| formula | symmetry | method | remark | net spin moment [μB per atom] |
|---|---|---|---|---|
| InO4Sb | #13 | r²SCAN | - | 0.00 |
| CuGa3As2Te2 | P-4m2 | HSE06+D3 | - | 0.00 |
| BiMgVO5 | P21/c | r2SCAN+U | - | 0.00 |
| Cu3Se2TaTe2 | #35 | HSE06+D3 | - | 0.00 |
| Al4MnPt2 | #166 | r²SCAN | - | 0.00 |
| B1 AsLa | - | r2SCAN+rVV10 | - | 0.00 |
| K2PdTe2 | #71 | r2SCAN+rVV10 | - | 0.00 |
| Ag15Cd8NaS32Si8 | #1 | r2SCANh | - | 0.00 |
| Y6Ga3O2 | I4/mmm | r2SCAN+rVV10 | - | 0.00 |
| Ag16Hg8Sn7MoSe32 | Cm | r2SCAN+rVV10 | the magnetic order is undecided | 0.03 |
| Ca3Ni2Sn3 | #63 | r²SCAN | - | 0.00 |
| cubic SrTiO3 | Pm-3m | r2SCAN+U+rVV10 | - | 0.00 |